Ti5MoN6 (I4/mmm) was studied in LDA (remark: doubtful: it includes the strain energy of another functional's geometry), where its excess enthalpy over a mechanical mixture of Pm3̄m MoN and Pm3̄m TiN equals -13.46 meV atom⁻¹. tetragonal MoTi₂N₃ (P4/mmm) was studied in vdW-DF-C09 (remark: doubtful: it includes the strain energy of another functional's geometry), where its excess enthalpy over a mechanical mixture of Pm3̄m MoN and Pm3̄m TiN equals -15.68 meV atom⁻¹.